Crystal	Space group	System	Functional	Remark	Result
Cu5Si	P-62m	(10-10) surface, 3.8 Å film	PBEsol	-	D(E) averaged from about 0.2 eV below to about 0.2 eV above E_F 0.352 states/eV per atom
BaZnIn4 (1 1 0)	Cmcm	slab thickness = 9.0 Å	PBEsol	doubtful	D(E) averaged from about 0.2 eV below to about 0.2 eV above E_F 0.475 states/eV per atom
Ga8Sn (1 0 1)	I4/mmm	slab thickness = 8.0 Å	rVV10	doubtful	D(E) averaged from about 0.2 eV below to about 0.2 eV above E_F 0.447 states/eV per atom
Sc4PtNi3 (11-20)	R-3m	slab thickness = 6.7 Å	r2SCAN+rVV10	doubtful	D(E) averaged from about 0.2 eV below to about 0.2 eV above E_F 0.745 states/eV per atom
Pd2AuSi4	R-3m	-	LDA	-	D(E) averaged from about 0.2 eV below to about 0.2 eV above E_F 0.293 states/eV per atom
Ti3Ru2 (1 0 1)	P4/mmm	slab thickness = 9.0 Å	PBEsol	-	D(E) averaged from about 0.2 eV below to about 0.2 eV above E_F 0.866 states/eV per atom
FePt2Au (11-20)	R-3m	slab thickness = 8.3 Å	PBEsol	-	D(E) averaged from about 0.2 eV below to about 0.2 eV above E_F 0.747 states/eV per atom; spin polarization around the Fermi energy -39.47 %; maximum local spin moment 3.133 μ_B
Y2ZrAs3 (1 1 0)	I4/mmm	slab thickness = 5.6 Å	PBEsol	-	D(E) averaged from about 0.2 eV below to about 0.2 eV above E_F 0.298 states/eV per atom